First-principles data

Si(100)-(2×1), with one Cl on each dimer atom, surface Si atom (bonded to Cl and 2 Si, and to S of the adsorbate; 1.9 Å below the adsorbate-free surface's top heavy atom) beside reacted SO2 (inserted into a surface Si-Si bond), coverage 0.85 per nm² | PBEsol ΔSCF on r²SCAN+rVV10 geometries (remark: its lab check passed, but had no case like this; other products may be lower) | Si 2p3/2 BE (vs. E_vac of the adsorbate-free surface, one-point calibration to experiment) 105.89 eV | Si 2p3/2 CLS relative to the substrate component 0.89 eV
dehydrated amorphous SiO2 surface exposing strained silicon atoms and bearing 1.4 free OH groups per square nanometer, surface Si atom (bonded to 3 O, and to 2 O of the adsorbate; 1.4 Å below the adsorbate-free surface's top heavy atom) beside reacted acetylacetone (enol) (split into C5H7O2 (on Si) and H (on O)), coverage 0.69 per nm² | r²SCAN ΔSCF on r²SCAN+rVV10 geometries (remark: its lab check passed, but had no case like this; one small patch, and a learned potential made the glass; the surface is metastable, as it has a lower form; other products may be lower) | Si 2p3/2 BE (vs. E_vac of the adsorbate-free surface, one-point calibration to experiment) 109.35 eV | Si 2p3/2 CLS relative to the substrate component 0.54 eV | Si 2p3/2 CLS in the initial-state approximation, relative to the substrate peak 0.73 eV | final-state (screening) contribution to the Si 2p3/2 binding energy shift from the substrate line -0.19 eV